Simulation summary

When substitutional Fe on the Sn site in orthorhombic SnSrO3 (space group Pnma, No. 62) (substitution level 1/8) is calculated with r2SCANh, the calculated largest Eg near the Fermi energy is 1.380 eV, the calculated ε(lowest unoccupied) − ε(highest occupied) is 0.993 eV, the total spin magnetic moment of the cell is 4 μB and the highest spin magnetic moment among all atomic sites is 3.457 μB. Experimentally, SnSrO3 (Pnma) has an optical gap of 3.88 eV (298 K, direct allowed transition, undoped, UV-visible absorption).